Simulation summary

mTASK predicts that the neutral tellurium vacancy (site 3 of 8) in BeCd2Te8Zn5 in No. 160 (48 atoms/cell) has a calculated widest DOS gap near the Fermi level EF of 1.881 eV and a calculated HOMO-LUMO gap of 1.881 eV.
DFT-PBEsol predicts that In4Pd11Si in No. 8 (closely spaced dopants) has an average DOS within approximately ±0.4 eV of the Fermi level of 0.383 states/eV per atom.
DFT (LDA) gives Sr3Ca3Sn10 in C2 (remark: doubtful: it includes the strain energy of another functional's geometry) a mixing enthalpy with respect to Cmcm Sr3Sn5 and Cmcm Ca3Sn5 of 17.09 meV per atom.
r2SCAN+D3(BJ) predicts that substitutional silver on the scandium site (15-fold site) in Ge3Sc5 in No. 193 (1/20 substitution) has a substitution energy E_sub of 2.03 eV.
r2SCAN+SOC gives Mg3Sc3Rh2 in P-62m an average DOS within approximately ±0.4 eV of the Fermi level of 0.690 states/eV per atom.
OFR2 gives Mo2Ta5 in No. 166 an average DOS within approximately ±0.4 eV of the Fermi level of 0.946 states/eV per atom.
DFT-r2SCAN gives substitutional gold in rhombohedral elemental antimony (3.12% Au substitution) an average DOS within approximately ±0.4 eV of the Fermi level of 0.270 states/eV per atom.
PET-OMAD-S (machine-learned potential) predicts that a (010) slab of zinc monoselenide (ZnSe) in No. 59 (t_film = 12.3 Å) has a surface energy of 0.21 J/m². As measured, ZnSe (F-43m) has a surface energy of 0.6 J/m² ((110) face, fracture energy, fracture experiments).